Crystal  Case  Method  Remark  Result
amorphous form of InGaZnO4  O atom (neighbours Ga at 1.87 Å (which has 4 O), Zn at 1.97 Å (4 O), Zn at 2.18 Å (3 O), In at 2.18 Å (4 O); 2.68 Å from the defect) at an O vacancy holding one H (charge 0; as H on metal; the missing O was bonded to 1 In and 3 Zn; nearest metals Zn at 1.7 Å, Zn at 1.9 Å, Zn at 2.6 Å, In at 2.7 Å and Ga at 3.2 Å)  r2SCAN meta-GGA  a learned potential made the glass; this form is never the stable one in HSE06  s-projected atomic spin population (PAW sphere) 0.007 electrons; on-site p spin magnetisation within the PAW radius 0.058 electrons
amorphous oxide with a metal composition of In:Ga:Zn = 2:1:2  Zn atom (neighbours O at 1.89, 1.90 and 1.97 Å; nearest metal Ga at 2.89 Å; 2.1 Å from the defect) at an O vacancy (charge +1; the missing O was bonded to 1 In, 1 Ga and 1 Zn; nearest metals Ga at 1.9 Å, Zn at 2.1 Å, Zn at 2.6 Å, In at 3.0 Å and Ga at 3.7 Å)  LAK on r2SCAN geometries  a learned potential made the glass; this form is never the stable one in HSE06  s-projected atomic spin population (PAW sphere) 0.023 electrons; on-site p spin magnetisation within the PAW radius 0.041 electrons; d component of the site-projected spin magnetisation (PAW sphere) 0.016 electrons
amorphous form of Ga2O3  O atom (neighbours Ga at 1.83 Å (which has 3 O), Ga at 1.88 Å (5 O), Ga at 1.98 Å (5 O); 2.91 Å from the defect) at an O vacancy (charge +1; the missing O was bonded to 3 Ga; nearest metals Ga at 1.9 Å, Ga at 2.2 Å, Ga at 2.6 Å, Ga at 2.7 Å and Ga at 2.9 Å)  HSE06 on r2SCAN geometries  a learned potential made the glass; this form is never the stable one in HSE06  s-projected atomic spin population (PAW sphere) 0.005 electrons; on-site p spin magnetisation within the PAW radius 0.061 electrons
amorphous In-Zn oxide (In:Zn = 2:1)  In atom (neighbours O at 2.14, 2.15, 2.15, 2.15, 2.19 and 2.23 Å; nearest metal Zn at 2.88 Å; 4.49 Å from the defect) at interstitial H (charge 0; as H on metal; nearest metals Zn at 1.7 Å, In at 2.1 Å, Zn at 3.0 Å, Zn at 3.3 Å and In at 3.4 Å)  r2SCAN meta-GGA  a learned potential made the glass; the structure isn't a minimum in HSE06; this form is never the stable one in HSE06  s-projected atomic spin population (PAW sphere) -0.001 electrons; on-site p spin magnetisation within the PAW radius 0.000 electrons; d component of the site-projected spin magnetisation (PAW sphere) 0.001 electrons
a-GaZnO (Ga:Zn = 1:1)  O atom (neighbours Ga at 1.90 Å (which has 4 O), Ga at 1.91 Å (3 O), Zn at 2.04 Å (4 O), Zn at 2.30 Å (5 O); 2.41 Å from the defect) at an O vacancy (charge +1; the missing O was bonded to 2 Ga and 1 Zn; nearest metals Ga at 1.6 Å, Zn at 2.6 Å, Ga at 2.7 Å, Ga at 3.1 Å and Zn at 3.2 Å)  LAK on r2SCAN geometries  a learned potential made the glass; this form is never the stable one in HSE06  s-projected atomic spin population (PAW sphere) 0.010 electrons; on-site p spin magnetisation within the PAW radius 0.055 electrons
amorphous oxide with a metal composition of In:Ga:Zn = 4:2:3  In atom (neighbours O at 2.05, 2.10, 2.14, 2.14 and 2.29 Å; nearest metal Ga at 2.95 Å; 4.74 Å from the defect) at an O vacancy (charge +1; the missing O was bonded to 1 In, 1 Ga and 2 Zn; nearest metals Ga at 1.7 Å, Zn at 2.1 Å, Zn at 2.2 Å, In at 2.4 Å and Zn at 3.5 Å)  LAK on r2SCAN geometries  a learned potential made the glass; this form is never the stable one in HSE06  s-projected atomic spin population (PAW sphere) 0.003 electrons; on-site p spin magnetisation within the PAW radius 0.002 electrons; d component of the site-projected spin magnetisation (PAW sphere) 0.000 electrons
a-GaZnO (Ga:Zn = 5:1)  Ga atom (neighbours O at 1.89, 1.89 and 1.91 Å; H at 1.84 Å; nearest metal Ga at 2.63 Å; 1.7 Å from the defect) at an O vacancy holding one H (charge 0; as H on metal; the missing O was bonded to 3 Ga; nearest metals Ga at 1.7 Å, Ga at 1.9 Å, Ga at 2.1 Å, Ga at 3.4 Å and Ga at 3.5 Å)  HSE06 on r2SCAN geometries  a learned potential made the glass; it may ionize in a larger cell; this form is never the stable one in HSE06  s-projected atomic spin population (PAW sphere) 0.046 electrons; on-site p spin magnetisation within the PAW radius 0.044 electrons; d component of the site-projected spin magnetisation (PAW sphere) 0.011 electrons
amorphous oxide with a metal composition of In:Ga:Zn = 2:3:1  O atom (neighbours Ga at 1.86 Å (which has 4 O), Ga at 1.88 Å (3 O), In at 2.27 Å (6 O); 3.26 Å from the defect) at an O vacancy (charge +1; the missing O was bonded to 2 Ga and 1 Zn; nearest metals Ga at 1.8 Å, Zn at 2.1 Å, Ga at 2.2 Å, Zn at 2.8 Å and Ga at 3.2 Å)  r2SCAN meta-GGA  a learned potential made the glass; it may ionize in a larger cell; this form is never the stable one in HSE06  s-projected atomic spin population (PAW sphere) 0.007 electrons; on-site p spin magnetisation within the PAW radius 0.046 electrons
amorphous oxide with a metal composition of In:Ga:Zn = 1:1:2  Ga atom (neighbours O at 1.82, 1.82, 1.86 and 1.88 Å; nearest metal Ga at 2.99 Å; 4.59 Å from the defect) at an O vacancy (charge +1; the missing O was bonded to 1 In, 1 Ga and 1 Zn; nearest metals Ga at 1.6 Å, In at 2.0 Å, Zn at 2.4 Å, Zn at 3.2 Å and Zn at 3.3 Å)  HSE06 on r2SCAN geometries  a learned potential made the glass; this form is never the stable one in HSE06  s-projected atomic spin population (PAW sphere) 0.001 electrons; on-site p spin magnetisation within the PAW radius 0.001 electrons; d component of the site-projected spin magnetisation (PAW sphere) 0.001 electrons
amorphous oxide with a metal composition of In:Ga:Zn = 3:1:1  Zn atom (neighbours O at 1.91, 1.94 and 2.04 Å; nearest metal In at 2.79 Å; 1.73 Å from the defect) at an O vacancy (charge +1; the missing O was bonded to 2 In and 2 Zn; nearest metals Zn at 1.7 Å, In at 2.1 Å, Zn at 2.3 Å, In at 2.4 Å and In at 3.8 Å)  HSE06 on r2SCAN geometries  a learned potential made the glass; it may ionize in a larger cell; this form is never the stable one in HSE06  s-projected atomic spin population (PAW sphere) 0.040 electrons; on-site p spin magnetisation within the PAW radius 0.047 electrons; d component of the site-projected spin magnetisation (PAW sphere) 0.012 electrons
amorphous oxide with a metal composition of In:Ga:Zn = 1:3:6  Ga atom (neighbours O at 1.83, 1.92, 1.92 and 2.12 Å; nearest metal In at 2.94 Å; 1.5 Å from the defect) at an O vacancy (charge +1; the missing O was bonded to 2 Ga and 1 Zn; nearest metals Ga at 1.5 Å, Ga at 1.6 Å, Zn at 3.0 Å, Zn at 3.1 Å and Zn at 3.5 Å)  r2SCAN meta-GGA  a learned potential made the glass; this form is never the stable one in HSE06  s-projected atomic spin population (PAW sphere) 0.033 electrons; on-site p spin magnetisation within the PAW radius 0.033 electrons; d component of the site-projected spin magnetisation (PAW sphere) 0.011 electrons
amorphous In-Ga-Zn oxide (In:Ga:Zn = 1:3:2)  H atom (neighbours Zn at 1.64 Å (which has 3 O), Ga at 1.80 Å (4 O); nearest O at 2.51 and 2.56 Å) at an O vacancy holding one H (charge 0; as H on metal; the missing O was bonded to 1 In, 1 Ga and 2 Zn; nearest metals Ga at 1.6 Å, Zn at 1.9 Å, In at 2.6 Å, Zn at 2.6 Å and Zn at 3.6 Å)  LAK on r2SCAN geometries  a learned potential made the glass; it may ionize in a larger cell; this form is never the stable one in HSE06  s-projected atomic spin population (PAW sphere) 0.002 electrons
amorphous In2O3  In atom (neighbours O at 2.09, 2.13, 2.15, 2.19, 2.24 and 2.47 Å; nearest metal In at 3.27 Å; 5.08 Å from the defect) at an O vacancy (charge +1; the missing O was bonded to 4 In; nearest metals In at 2.0 Å, In at 2.3 Å, In at 2.4 Å, In at 2.8 Å and In at 4.0 Å)  HSE06 on r2SCAN geometries  a learned potential made the glass; it may ionize in a larger cell; this form is never the stable one in HSE06  s-projected atomic spin population (PAW sphere) 0.004 electrons; on-site p spin magnetisation within the PAW radius 0.003 electrons; d component of the site-projected spin magnetisation (PAW sphere) 0.002 electrons
amorphous oxide with a metal composition of In:Ga:Zn = 10:1:1  In atom (neighbours O at 2.12, 2.12, 2.14, 2.18 and 2.53 Å; H at 2.23 Å; nearest metal In at 3.37 Å; 2.23 Å from the defect) at interstitial H (charge 0; as H on metal; nearest metals Zn at 1.7 Å, In at 2.2 Å, In at 2.8 Å, In at 3.0 Å and Ga at 3.2 Å)  r2SCAN meta-GGA  a learned potential made the glass; the structure isn't a minimum in HSE06; this form is never the stable one in HSE06  s-projected atomic spin population (PAW sphere) -0.003 electrons; on-site p spin magnetisation within the PAW radius 0.000 electrons; d component of the site-projected spin magnetisation (PAW sphere) 0.005 electrons
a-GaZnO (Ga:Zn = 1:2)  O atom (neighbours Ga at 1.83 Å (which has 4 O), Zn at 1.90 Å (5 O), Zn at 1.94 Å (4 O); 2.51 Å from the defect) at interstitial H (charge 0; as H on metal; nearest metals Zn at 1.7 Å, Zn at 1.9 Å, Zn at 2.9 Å, Zn at 3.0 Å and Ga at 3.1 Å)  LAK on r2SCAN geometries  a learned potential made the glass; this form is never the stable one in HSE06  s-projected atomic spin population (PAW sphere) 0.005 electrons; on-site p spin magnetisation within the PAW radius 0.161 electrons
a-InGaO (In:Ga = 1:1)  O atom (neighbours Ga at 1.87 Å (which has 4 O), In at 2.10 Å (6 O), In at 2.11 Å (6 O); H at 2.11 Å; 2.11 Å from the defect) at interstitial H (charge 0; as H on metal; nearest metals Ga at 1.9 Å, Ga at 2.5 Å, In at 2.7 Å, Ga at 2.7 Å and In at 2.7 Å)  LAK on r2SCAN geometries  a learned potential made the glass; this form is never the stable one in HSE06  s-projected atomic spin population (PAW sphere) 0.006 electrons; on-site p spin magnetisation within the PAW radius 0.161 electrons
amorphous oxide with a metal composition of In:Ga:Zn = 1:2:1  O atom (neighbours Ga at 1.80 Å (which has 3 O), Ga at 1.80 Å (4 O); 2.93 Å from the defect) at an O vacancy (charge +1; the missing O was bonded to 3 Ga; nearest metals Ga at 1.8 Å, Ga at 1.8 Å, Ga at 2.4 Å, Ga at 3.3 Å and Zn at 3.4 Å)  r2SCAN meta-GGA  a learned potential made the glass; this form is never the stable one in HSE06  s-projected atomic spin population (PAW sphere) 0.006 electrons; on-site p spin magnetisation within the PAW radius 0.101 electrons
a-InGaO (In:Ga = 1:2)  In atom (neighbours O at 2.09, 2.12, 2.17, 2.22 and 2.31 Å; nearest metal Ga at 3.18 Å; 4.7 Å from the defect) at an O vacancy (charge +1; the missing O was bonded to 3 Ga; nearest metals Ga at 2.0 Å, Ga at 2.1 Å, Ga at 2.4 Å, Ga at 2.8 Å and Ga at 3.3 Å)  HSE06 on r2SCAN geometries  a learned potential made the glass; this form is never the stable one in HSE06  s-projected atomic spin population (PAW sphere) 0.004 electrons; on-site p spin magnetisation within the PAW radius 0.001 electrons; d component of the site-projected spin magnetisation (PAW sphere) 0.001 electrons
amorphous In-Ga-Zn oxide (In:Ga:Zn = 4:1:1)  O atom (neighbours Zn at 1.94 Å (which has 4 O), Zn at 1.95 Å (4 O), In at 2.10 Å (5 O), In at 2.38 Å (6 O); 2.38 Å from the defect) at interstitial H (charge 0; as H on metal; nearest metals Zn at 2.0 Å, In at 2.2 Å, Zn at 2.6 Å, In at 2.8 Å and In at 3.1 Å)  r2SCAN meta-GGA  a learned potential made the glass; the structure isn't a minimum in HSE06; this form is never the stable one in HSE06  s-projected atomic spin population (PAW sphere) 0.002 electrons; on-site p spin magnetisation within the PAW radius 0.095 electrons
amorphous oxide with a metal composition of In:Ga:Zn = 1:1:4  In atom (neighbours O at 2.07, 2.08, 2.18, 2.19 and 2.23 Å; nearest metal Zn at 2.98 Å; 4.87 Å from the defect) at an O vacancy (charge +1; the missing O was bonded to 4 Zn; nearest metals Zn at 2.0 Å, Zn at 2.1 Å, Zn at 2.2 Å, Zn at 3.2 Å and Zn at 3.3 Å)  LAK on r2SCAN geometries  a learned potential made the glass; this form is never the stable one in HSE06  s-projected atomic spin population (PAW sphere) 0.002 electrons; on-site p spin magnetisation within the PAW radius 0.001 electrons; d component of the site-projected spin magnetisation (PAW sphere) 0.001 electrons